Simulation summary

(100) RbMnTe2 surface (I-4m2), d_slab = 8.6 Å; PBEsol; electronic DOS in a window of about ±0.2 eV centered on the Fermi energy 0.358 states/eV per atom; highest spin magnetic moment among all atomic sites 3.812 μ_B
RbMnSb (P4/nmm), (100) surface, 6.9 Å film; PBEsol (remark: not the ground state); electronic DOS in a window of about ±0.2 eV centered on the Fermi energy 0.586 states/eV per atom; spin polarization ratio near the Fermi energy 63.10 %; highest spin magnetic moment among all atomic sites 2.984 μ_B
(10-10) Ni2Ge surface (P63/mmc), d_slab = 6.9 Å; LDA; electronic DOS in a window of about ±0.2 eV centered on the Fermi energy 0.712 states/eV per atom
Zr3CN (R-3); LDA; electronic DOS in a window of about ±0.2 eV centered on the Fermi energy 0.731 states/eV per atom
(11-20) TaRu surface (R-3m), d_slab = 8.7 Å; PBEsol; electronic DOS in a window of about ±0.2 eV centered on the Fermi energy 1.069 states/eV per atom
(100) W2MoGe2Si4 surface (Fmm2), d_slab = 6.9 Å; r²SCAN; electronic DOS in a window of about ±0.2 eV centered on the Fermi energy 0.632 states/eV per atom
(100) PtNiSi2 surface (Pmn21), d_slab = 7.0 Å; r²SCAN; electronic DOS in a window of about ±0.2 eV centered on the Fermi energy 0.405 states/eV per atom
(001) Ta2TiC3 surface (Immm), d_slab = 18.8 Å; PBE; electronic DOS in a window of about ±0.2 eV centered on the Fermi energy 0.337 states/eV per atom
(001) FeB-type TiSi surface (Pnma), d_slab = 12.4 Å; PBE; electronic DOS in a window of about ±0.2 eV centered on the Fermi energy 0.781 states/eV per atom
(100) FeNiB2 surface (Pmn21), d_slab = 7.7 Å; PBEsol (remark: doubtful); electronic DOS in a window of about ±0.2 eV centered on the Fermi energy 0.461 states/eV per atom
CuSnO2 (P4mm), sheet, 3 layers; LDA (remark: doubtful); electronic DOS in a window of about ±0.2 eV centered on the Fermi energy 0.418 states/eV per atom
rock-salt SiC (Fm-3m); PBE; electronic DOS in a window of about ±0.2 eV centered on the Fermi energy 0.148 states/eV per atom; Fermi velocity averaged over the Fermi surface 5.138 10⁵ m/s
Zr2PtZn (P4mm); PBEsol; electronic DOS in a window of about ±0.2 eV centered on the Fermi energy 0.606 states/eV per atom
Janus PtSSe (P3m1), sheet, 3 layers; PBE+D3(BJ) (remark: doubtful); electronic DOS in a window of about ±0.2 eV centered on the Fermi energy 0.148 states/eV per atom
fcc Ti; LDA; electronic DOS in a window of about ±0.2 eV centered on the Fermi energy 1.577 states/eV per atom; Fermi velocity averaged over the Fermi surface 3.781 10⁵ m/s
monoclinic CoGe (C2/m); optB86b-vdW; electronic DOS in a window of about ±0.2 eV centered on the Fermi energy 0.570 states/eV per atom
Hf2S (P63/mmc); PBEsol; electronic DOS in a window of about ±0.2 eV centered on the Fermi energy 0.420 states/eV per atom
(10-10) TaN surface (P63/mmc), d_slab = 5.1 Å; PBEsol; electronic DOS in a window of about ±0.2 eV centered on the Fermi energy 0.572 states/eV per atom
RuAl, (110) thin film, approx. thickness 12 Å, Zr instead of the outermost Al; LDA; electronic DOS in a window of about ±0.2 eV centered on the Fermi energy 0.769 states/eV per atom
VB (Fm-3m); PBE; electronic DOS in a window of about ±0.2 eV centered on the Fermi energy 0.271 states/eV per atom; Fermi velocity averaged over the Fermi surface 4.219 10⁵ m/s
ThCu2, (10-11) thin film, approx. thickness 10 Å, Al instead of the outermost Cu; PBEsol; electronic DOS in a window of about ±0.2 eV centered on the Fermi energy 0.733 states/eV per atom
RuRh (R-3m); PW91; electronic DOS in a window of about ±0.2 eV centered on the Fermi energy 0.995 states/eV per atom; Fermi velocity averaged over the Fermi surface 6.253 10⁵ m/s
TaVS5 (Pmm2), sheet, 2 layers; PBE+D3(BJ); electronic DOS in a window of about ±0.2 eV centered on the Fermi energy 0.261 states/eV per atom
WP, (11-20) thin film, approx. thickness 10 Å, Sb instead of the outermost P; PBEsol; electronic DOS in a window of about ±0.2 eV centered on the Fermi energy 0.639 states/eV per atom